Computed values

Calculations on the reaction Hf(NMe2)4 → Hf(NMe2)3* + NMe2* (Hf(NMe2)4 = tetrakis(dimethylamido)hafnium) at a full inhibitor layer of (dimethylamino)trimethylsilane (bound by SiMe3(NMe2) → SiC5H14N* + ½ H2; 2.0 per nm²) on bare molybdenum(110) (simulation cell cross-section 1.54 nm²) with r²SCAN+rVV10 (remark: the inhibitors move aside, over an unknown barrier) yield a Bader charge of the reacting Mo atom at the transition state of 0.14 e, a Bader charge of the reacting Hf atom at the transition state of 2.33 e and a Bader charge of the reacting N atom at the transition state of -1.18 e.